transition-state theory on rev-vdW-DF2//r²SCAN+rVV10 gives the reaction N-TiI3* + NH3 → N-TiI2(NH2)* + HI (co-reactant's ligand exchange; following N-H* + TiI4 → N-TiI3* + HI; the grafted Ti is bonded to one N and two NH of the surface) on NH-terminated TiN(111) with NH at every N site of the next layer (0.93 nm² cell) (remark: r2SCAN+rVV10 missed its lab check on barriers; a higher saddle may lie on the way; the products lie above the transition state; the reference surface isn't in its lowest form) a log rate (base 10, s⁻¹ per free site) with the gas at 1 Torr as the initial state, at 100 °C of -10.1, a log rate (base 10, s⁻¹ per free site) with the gas at 1 Torr as the initial state, at 200 °C of -7.4, a log rate (base 10, s⁻¹ per free site) with the gas at 1 Torr as the initial state, at 300 °C of -5.6, a log rate (base 10, s⁻¹ per free site) with the gas at 1 Torr as the initial state, at 400 °C of -4.3, a log10 of the rate constant in s⁻¹ from the adsorbed state at 100 °C of -9.3 and a log10 of the rate constant in s⁻¹ from the adsorbed state at 200 °C of -4.7. RPBE at r²SCAN's lattice predicts that a vacancy–Si defect pair (V(In)–Si(In)) in CuAu-I ordered InGaAs2 in P-4m2 (In and Ga in alternate (001) planes (the real alloy is mostly random), charge -1, Cs symmetry, local vibrational mode: the highest of 3) has a harmonic mode frequency ω (64-site supercell, Brillouin zone sampled at one point) of 352 cm-1. harmonic transition-state theory on optB88-vdW//rev-vdW-DF2 gives the surface reaction Al(CH3O)Cl* → Al(CH3O)* + Cl* on aluminum-terminated D023-ZrAl3(110) (remark: the same calculation in rev-vdW-DF2 missed its lab check on barriers) a log10 kf(200 °C) in s⁻¹ of 5.4, a log10 kf(300 °C) in s⁻¹ of 6.6, a log10 kf(400 °C) in s⁻¹ of 7.5 and a log₁₀(k_−1/s⁻¹), reverse step, per site with θ = 1 for each reacting adsorbate, T = 300 °C of 11.5. r²SCAN on HSE06 geometries gives a H–Y defect pair (H(i)–Y(Hf)) in HfZrO4 in Pc (polar orthorhombic phase, Hf and Zr in alternate (001) planes, charge +1, spin 1/2, about C1 symmetry, nucleus: O with 2 Zr at 2.08 to 2.15 Å, 1 Hf at 2.17 Å and 1 Y at 3.06 Å, 2.74 Å from the atom with the most spin) (remark: in a test radical the isotropic part was over 25% off the all-electron value) an isotropic hyperfine interaction with the oxygen-17 nucleus of -10.7 MHz and a uniaxial hyperfine constant b of the oxygen-17 nucleus (A∥ = a + 2b) of -10.1 MHz. HSE06 ΔSCF on r²SCAN+rVV10 geometries gives a Hf atom (bonded to 4 Cl, and to 2 O of the surface) of intact adsorbed HfCl4 on clean (1-102)-oriented α-Al2O3 surface (coverage 0.82 per nm²) (remark: not checked against measurements; less sure for a transition metal in a compound) a ΔEB(Hf 4f7/2) relative to Hf bound to 4 Cl in HfCl4(g) of -1.90 eV. HSE06 hybrid DFT predicts that Ag at an interstitial site in ZB GaAs (in its lowest form at each charge) has a relaxation volume for q = +1, EF at the VBM of 17.7 Å³, a V_rel (q = +1, EF = CBM) of 36.5 Å³, a change in formation energy per unit tensile biaxial strain in the (001) plane for charge state +1 with the Fermi level at the valence band maximum of -92 meV/% and a dE^f/dε under [110] uniaxial tension, charge state +1, EF = EV of -45 meV/%. DFT (PBEsol) gives the band of the Si-Cl stretch of Cl bonded to Si (one mode per cell) at the reacting site after the step O-H* + SiMe3Cl → O-SiMe2Cl* + CH4 on Q³ α-cristobalite SiO2(101) surface (4.9 SiOH nm⁻²) (1.6 nm² cell) (remark: not checked against measurements; the product may have lower forms; less sure, as it couples to atoms that were held) an IIR per cell (E ⊥ surface) of 2.6 km/mol. HSE06 hybrid DFT predicts that a near-interface V_Ga for SiO2 on polar-face GaN (3.9 Å into the GaN from interface 2, the N face, (000-1), of GaN against SiO2, at a site bonded to 4 N) (remark: one site in one model; the defect moves or rebonds away from this site; not converged with the cell's size; an unsure charge correction; this method missed its lab check) has a (+4/+3) charge transition level above the VBM of GaN of 0.15 eV, a depth of the (+4/+3) level below the GaN conduction band minimum of 3.06 eV, a +4/+3 trap level above the valence band edge of amorphous SiO2 of 1.22 eV, a CTL (+4/+3) depth below the a-SiO2 CBM of 6.26 eV, a (+3/0) charge transition level above the VBM of GaN of 1.17 eV and a depth of the (+3/0) level below the GaN conduction band minimum of 2.04 eV. r²SCAN+rVV10 predicts that a C atom (in C5MoO5; bonded to O and Mo, and to Pt of the surface; one of 3 alike) of reacted Mo(CO)6 (split into C5MoO5 (on Pt) and CO (on Pt)) on Pt(111) (clean surface) (coverage 0.94 per nm²) (remark: other products may be lower) has a C–O bond length of 1.16 Å, a C–Mo bond length of 1.99 Å, an adsorbate–surface C–Pt bond length of 2.35 Å and a height above the topmost non-hydrogen atom of the adsorbate-free surface of 2.4 Å. HISS + one-dimensional multiphonon theory with HSE06 coupling predicts that a vacancy–Zn defect pair (V(In)–Zn(In)) in c-In2O3 (on the In site with 6 O neighbours at a mean 2.18 Å and the In site with 6 O neighbours at a mean 2.19 Å, net spin 3 μB at charge +1 and 2 μB at charge 0) (remark: the same atoms are lower as another defect; the spin is unsure; other routes probably dominate; depends on where the coupling is taken; such values missed their lab check badly, and real capture can be far faster) has a direct nonradiative multiphonon electron capture cross section at room temperature, initial charge state +1 of 9.4e-17 cm². LAK on r²SCAN geometries predicts that an O atom (bonded to 1 Ga and 2 Zn; 3.68 Å from the defect) at an O vacancy with one H 3.1 Å away (charge -1; as H on metal; the missing O was bonded to 2 Ga and 1 Zn; the metals nearest to the vacant site are In at 1.8 Å, Zn at 2.1 Å, Ga at 2.7 Å, In at 3.0 Å and Ga at 3.1 Å) in amorphous phase of In-Ga-Zn-O with 1:1:2 cation stoichiometry (remark: such values missed their lab check; a learned potential made the glass; it may ionize in a larger cell; metals trap two of the electrons, and in HSE06 such forms are almost never as stable as charge +1) has a C_Q (e²qQ/h) of ¹⁷O of 5.51 MHz. r²SCAN+rVV10//rev-vdW-DF2 predicts that CO on Ir(100) (1.19 nm² cell) has an E_ads per adsorbate at 0.8 nm⁻² (average, negative = bound) of -2.48 eV, an E_ads per adsorbate at 3.4 nm⁻² (average, negative = bound) of -2.53 eV, an E_ads per adsorbate at 6.7 nm⁻² (average, negative = bound) of -2.56 eV, an E_ads per adsorbate at 8.4 nm⁻² (average, negative = bound) of -2.46 eV, an E_ads per adsorbate at 10.1 nm⁻² (average, negative = bound) of -2.40 eV and an E_ads per adsorbate at 11.8 nm⁻² (average, negative = bound) of -2.27 eV. rev-vdW-DF2 predicts that the reaction 3/7 Mo5Si3(s) + Si3H8(g) → 15/7 MoSi2(s) + 4 H2(g) (remark: not checked against measurements) has a reaction energy from total electronic energies of -2.48 eV, a free energy of reaction, ΔGr, at 200 °C and a partial pressure of 1 bar for each gas of -3.83 eV, a free energy of reaction, ΔGr, at 300 °C and a partial pressure of 1 bar for each gas of -4.08 eV and a free energy of reaction, ΔGr, at 400 °C and a partial pressure of 1 bar for each gas of -4.33 eV. ωB97M-V//ωB97X-D3(BJ) gives gaseous Ti(iPr)3 (name: triisopropyltitanium) (remark: not checked against measurements) an AEA with rearrangement upon electron attachment of 0.46 eV. RPBE//r²SCAN+rVV10 predicts that the reaction Zr(OiPr)3* + F* + iPrOH(g) → Zr(OiPr)4* + HF(g) at a top Zr atom (originally bonded to 6 F) on β-ZrF4(100) slab (1.54 nm² cell) (remark: not checked against measurements; a state may be metastable) has a reaction energy of ligand uptake of -0.20 eV. r2SCAN meta-GGA predicts that an O atom (bonded to 1 In, 1 Ga and 1 Zn; to 2 In and 1 Ga without the defect; 2.71 Å from the defect) at an O vacancy with one H 2.2 Å away (charge -1; as H on metal; the missing O was bonded to 3 In and 1 Ga; the metals nearest to the vacant site are Ga at 1.6 Å, In at 2.2 Å, In at 2.5 Å, In at 2.5 Å and Ga at 3.4 Å) in amorphous phase of In-Ga-Zn-O with 2:1:2 cation stoichiometry (remark: such values missed their lab check; a learned potential made the glass; it may ionize in a larger cell; metals trap two of the electrons, and in HSE06 such forms are almost never as stable as charge +1) has a C_Q (e²qQ/h) of ¹⁷O of -4.06 MHz and an EFG asymmetry parameter η of 0.62. r²SCAN+rVV10 on rev-vdW-DF2 geometries gives an ordered monolayer of the sulfonic acid C12H26O3S (R-SO3H → RSO3* + ½ H2, R = dodecyl) on unmodified aluminum (111) (4.84 molecules per nm², 1 per cell) (remark: not checked against measurements; a thicker slab binds a little more weakly) a monolayer formation energy per molecule from the uncoated substrate and the vapor (negative values favorable) of -2.99 eV. r2SCAN meta-GGA predicts that Ag on Si's site in zinc-blende SiGe in F-43m (an ordered alloy, net spin 1 μB at charge 0 and 2 μB at charge -1) (remark: the spin is unsure; such values missed their lab check) has an emission bandwidth at 0 K for electron capture by a center of charge 0 of 0.06 eV. PBE0-D3(BJ)/SMD//B3LYP-D4 gives the splitting of SiH3-GeH3 (model cluster for SiGe) at its Si–Ge bond by the OH⁻ anion together with the N(CH3)4⁺ cation in aqueous medium (3 further explicit waters, etchant at 1 mol/L, its parts already together, associative path) (remark: this method missed its lab check; the change with temperature is unreliable; ωB97M-V's barriers for Ge and SiGe are far above those from measured etch rates) a log10 of the per-bond transition state theory rate in s⁻¹ at 80 °C with 1 M preformed etchant complex of 4.3. r²SCAN+rVV10 predicts that the reaction SiH2(NEt2)2 → SiH2(NEt2)* + NEt2* (dissociative adsorption) on clean ZnO(10-10) surface (wurtzite, B4) (1.34 nm² cell) (remark: crowded by its periodic images; the saddle may be that of another motion) has a Bader atomic charge Q(Zn) of the reacting atom in the transition-state structure of 1.24 e, a Bader atomic charge Q(O) of the reacting atom in the transition-state structure of -1.53 e, a Bader atomic charge Q(Si) of the reacting atom in the transition-state structure of 3.00 e and a Bader atomic charge Q(N) of the reacting atom in the transition-state structure of -1.12 e. RPBE ΔSCF on r²SCAN+rVV10 geometries predicts that a C atom (in a molecule with no bond to the surface; bonded to 2 H and 2 C) of intact adsorbed Si(nPr)Cl3 on Cu(111) (clean surface) (coverage 1.14 per nm²) (remark: not checked against measurements; at best metastable, as a reacted form is lower) has a core-level C 1s binding-energy shift (relative to C bonded to 2 H and 2 C in gaseous Si(nPr)Cl3, after adding the adsorbate-free surface's work function) of -1.27 eV. r²SCAN+rVV10//rev-vdW-DF2 gives cyclo[C(CH2)CHCHCHCH]* on Rh(100) (remark: the same calculation in rev-vdW-DF2 missed its lab check) an adsorption energy, with more negative values meaning stronger binding of -4.57 eV and a formation energy ΔEf with respect to gaseous CH4 and H2 of 4.26 eV. DFT (PBEsol) predicts that the ledge along [0-11] characteristic of vicinal planes tilted towards (100) from the (211) face of W in Im-3m (unreconstructed, one layer high, from the vicinal (311) surface with terraces 7.3 Å wide) (remark: such dipoles came out smaller than the few measured ones) has a step dipole per period along the edge (positive values lower the work function) of 0.211 D. r2SCAN meta-GGA predicts that an O atom (bonded to 3 In; 3.85 Å from the defect) at interstitial H (charge -1; as H on metal; nearest metals In at 1.8 Å, In at 2.1 Å, In at 2.3 Å, In at 2.8 Å and In at 3.5 Å) in amorphous indium-gallium oxide (3:1 In:Ga) (remark: not checked against measurements; a learned potential made the glass; usually not the lowest form at this charge; without the cell's charged background, about 0.2 eV higher per unit of positive charge; with the core hole its sign may differ) has an initial-state O 1s binding energy relative to the average for oxygen in the defect-free film of -0.66 eV and an O 1s BE shift (initial state only, same atom, defective minus pristine) of -0.17 eV.